First-principles data

formula, functional, E_seg (bulk → site) [eV], change in electron Schottky barrier height [eV]
"S for Si in the film (site 11, with 7 Ti and 2 Si as neighbours) at a contact of amorphous Ti0.50Si0.50 on Si, sample 7", HSE06 + SOC, -2.53, 0.000
"Ga for Ge in the film (site 6, with 3 Ti, 1 Ge and 2 Si as neighbours) at a contact of amorphous Ti0.33(Si,Ge)0.67 on Si0.5Ge0.5, sample 3", HSE06 + SOC, -0.86, 0.087